the aqueous cleavage of the Si-C bond of SiF3-CH(SiH3)2 (a cluster model of SiC or SiCO) by water, 3 further explicit waters, in pure water, a second alternative to the lowest path found, associative path / PBE0-D3(BJ)/SMD//B3LYP-D4 (remark: this method missed its lab check) / ΔG‡ at 25 °C (maximum rise in G from the reactants or any prior minimum) 157.1 kJ mol⁻¹
the aqueous cleavage of the Si-H bond of SiH2F-H by water, 3 further explicit waters, in pure water, associative path / PBE0-D3(BJ)/SMD//B3LYP-D4 (remark: this method missed its lab check) / ΔG‡ at 25 °C (maximum rise in G from the reactants or any prior minimum) 61.8 kJ mol⁻¹ / log₁₀(k_TST/s⁻¹) per bond (pure H₂O, 25 °C) 2.0
aqueous cleavage of the Si-O bond of Si(OH)3-OSO2OH (a cluster model of SiO2 in sulfuric acid) by water (helped by H3PO4), 3 further explicit waters, etchant at 1 mol/L, associative path / LC-ωPBE-D3(BJ)/SMD//B3LYP-D4 (remark: this method missed its lab check) / ΔG‡ at 25 °C (maximum rise in G from the reactants or any prior minimum) 43.0 kJ mol⁻¹ / lg(k/s⁻¹) per bond from Eyring theory at 25 °C and c(etchant) = 1 mol/L 5.3
splitting of the Si(OH)2-Si bond by H2O at a (100)-type edge atom of a water-solvated ten-atom silicon cage with dangling bonds saturated by hydrogen, 3 further explicit waters, in pure water, an alternative to the lowest path found, direct path with no adduct / ωB97M-V/C-PCM//B3LYP-D4 (remark: this method missed its lab check) / ΔG‡ at 25 °C (maximum rise in G from the reactants or any prior minimum) 83.2 kJ mol⁻¹
the aqueous cleavage of the Si-As bond of Si(OH)3-AsH2 (a cluster model of arsenic-doped silicon) by HF2⁻, 3 further explicit waters, etchant at 1 mol/L, associative path / LC-ωPBE-D3(BJ)/SMD//B3LYP-D4 (remark: this method missed its lab check) / ΔG‡ at 25 °C (maximum rise in G from the reactants or any prior minimum) 62.6 kJ mol⁻¹ / lg(k/s⁻¹) per bond from Eyring theory at 25 °C and c(etchant) = 1 mol/L 1.8
the aqueous cleavage of the B-O bond of B(OH)2-OSi(OH)3 (a cluster model of borosilicate glass) by HF2⁻, 3 further explicit waters, etchant at 1 mol/L, associative path / ωB97M-V/C-PCM//B3LYP-D4 (remark: this method missed its lab check; a lower path may exist) / ΔG‡ at 25 °C (maximum rise in G from the reactants or any prior minimum) 37.7 kJ mol⁻¹ / lg(k/s⁻¹) per bond from Eyring theory at 25 °C and c(etchant) = 1 mol/L 6.2
HF attack on a Ga(OH)2(H2O)-PH2 cluster representing GaP with Ga–P bond rupture in aqueous medium, no further explicit waters, etchant at 1 mol/L, a path on which the metal first binds the new group / LC-ωPBE-D3(BJ)/SMD//B3LYP-D4 (remark: this method missed its lab check; the metal has fewer neighbors than in many solids, so may react far more easily than its film; the metal may hold too few waters; ωB97M-V's barriers on metals are below measured ones) / ΔG‡ at 25 °C (maximum rise in G from the reactants or any prior minimum) 65.8 kJ mol⁻¹ / lg(k/s⁻¹) per bond from Eyring theory at 25 °C and c(etchant) = 1 mol/L 1.3
Si–Si bond cleavage by water in the Si cluster model Si(SiH3)(OH)2-SiH3 in the aqueous phase, 3 further explicit waters, in pure water, direct path with no adduct / r²SCAN-D4/SMD//B3LYP-D4 (remark: this method missed its lab check) / ΔG‡ at 25 °C (maximum rise in G from the reactants or any prior minimum) 78.1 kJ mol⁻¹ / log₁₀(k_TST/s⁻¹) per bond (pure H₂O, 25 °C) -0.9